PET-MAD-S 1.6+D3(BJ) (machine-learned potential) gives NbPo₂H (space group R3m) an energy of formation of -0.21 eV/atom.
mBEEF predicts that RaIrPtSe₄O₂ (space group C2) (remark: doubtful: it includes the strain energy of another functional's geometry) has an energy of formation of -0.71 eV/atom.
r²SCAN+SOC gives Ta substituting for Hf (3-fold site) in Hf4BiAsP2 (space group P-6m2) (1 in 16) (remark: doubtful: it includes the strain energy of another functional's geometry) a substitution energy of 1.37 eV.
HSE06 predicts that Sc₃CuO (space group Cmcm) has a density of states within about 0.2 eV of the Fermi level of 0.647 states/eV per atom.
LDA gives the neutral oxygen self-interstitial (Oᵢ) in Ti₃GeO₈ (space group P2) (24-atom supercell) a calculated widest gap near the Fermi level of 2.175 eV and a calculated gap between filled and empty levels of 2.175 eV.
HSE06 gives Cs₂SbOF₅(100) (space group I4mm) (9.5-Å-thick slab) a calculated band gap of 5.04 eV.
SCAN+rVV10 gives a substitutional ruthenium impurity at the rhenium site (RuRe) in KReBr₆ (space group R3̄) (site fraction 1/4) a spin polarisation near the Fermi level of 34.16 %.
r2SCAN predicts that the neutral aluminum self-interstitial (Alᵢ) in BaPtAl₆ (space group P4/mmm) (32-atom supercell, referenced to the pure elements) has a defect formation energy of 0.90 eV.
HSE06 predicts that HfTi₇N₄(010) (space group Imm2) (3.5-Å-thick slab) has a calculated band gap of 0.00 eV.
HSE06 gives MgLa₂Pt₂Al₃(010) (space group Cm) (6.5-Å-thick slab) a density of states within about 0.2 eV of the Fermi level of 0.521 states/eV per atom.
rVV10 gives Bi substituting for Se in ZrSe2 (space group C2/m) (1 in 24) a calculated gap between filled and empty levels of 0.000 eV.
r²SCAN+rVV10 gives the (010) surface of YHfNi2Al4 (space group Amm2) (6.1 Å film) a surface energy of 2.11 J/m2.